First-principles data

HSE gives C9 Cr2 P4 Si9 [P3m1] a computed smallest valence-to-conduction band separation at the same k-point of 1.28 eV and a theoretical density of 3.61 g/cm³.
r²SCANh gives Ca9 O12 Y2 [C2/m] a computed smallest valence-to-conduction band separation at the same k-point of 5.04 eV, a theoretical density of 3.67 g/cm³ and a signed distance to the hull of all other phases (positive above) of 50 meV atom⁻¹.